gas-phase proton-transfer reaction SiHCl(CH₃)₂ + HCl → SiHCl₂CH₃ + CH₄
functional: transition-state theory with Eckart tunneling on ωB97M-V//ωB97X-D3(BJ)
remark: this method missed its lab check on rates
log10 of the rate constant in cm³ molecule⁻¹ s⁻¹ (100 °C, high-pressure limit): -35.3
log10 of the rate constant in cm³ molecule⁻¹ s⁻¹ (200 °C, high-pressure limit): -30.6
log10 of the rate constant in cm³ molecule⁻¹ s⁻¹ (300 °C, high-pressure limit): -27.6
log10 of the rate constant in cm³ molecule⁻¹ s⁻¹ (400 °C, high-pressure limit): -25.4

gas-phase protolysis TaH3Cp2 + HCl → TaH2Cp2Cl + H2
functional: transition-state theory with Eckart tunneling on PW6B95-D3(BJ)//ωB97X-D3(BJ)
remark: the same calculation in ωB97M-V missed its lab check on rates
log10 of the rate constant in cm³ molecule⁻¹ s⁻¹ (100 °C, high-pressure limit): -21.2
log10 of the rate constant in cm³ molecule⁻¹ s⁻¹ (200 °C, high-pressure limit): -19.3
log10 of the rate constant in cm³ molecule⁻¹ s⁻¹ (300 °C, high-pressure limit): -18.1
log10 of the rate constant in cm³ molecule⁻¹ s⁻¹ (400 °C, high-pressure limit): -17.2